Simulation summary

| Formula | Symmetry | Theory | Result |
|---|---|---|---|
| lead antimonate | Ima2 | r2SCAN | elastic constant (C11) 214 GPa; elastic constant (C12) 78.4 GPa; elastic constant (C13) 102 GPa; elastic constant (C22) 201 GPa; elastic constant (C23) 63.7 GPa; elastic constant (C33) 257 GPa |
| La3InO6 | Cmc2_1 | r2SCAN | elastic constant (C44) 38.1 GPa; elastic constant (C55) 37.1 GPa; elastic constant (C66) 36.0 GPa |
| Ba2Ti6O11N2 | Cm | r2SCAN | elastic constant (C46) 9.9 GPa |
| AgZnGaTe3 | Cm | r2SCAN+rVV10 and r2SCAN | elastic constant (C44) 23.6 GPa; elastic constant (C55) 20.8 GPa; elastic constant (C66) 13.7 GPa; elastic constant (C15) -0.9 GPa; elastic constant (C25) -5.4 GPa; elastic constant (C35) 8.3 GPa |
| La4As2O3S6 | Iba2 | r2SCAN | elastic constant (C44) 30.8 GPa; elastic constant (C55) 20.5 GPa; elastic constant (C66) 28.2 GPa |
| Ni2Fe3P6TeO24 | R3 | r2SCAN+U and HSE06 | elastic constant (C15) 1.2 GPa |
| La6Al2SiS14 | P3 | r2SCAN | elastic constant (C15) 2.3 GPa |
| CaGe(SO4)3 | R3c | r2SCAN | elastic constant (C11) 111 GPa; elastic constant (C12) 38.4 GPa; elastic constant (C13) 63.5 GPa; elastic constant (C33) 90.4 GPa; elastic constant (C44) 52.6 GPa; elastic constant (C14) -16.7 GPa |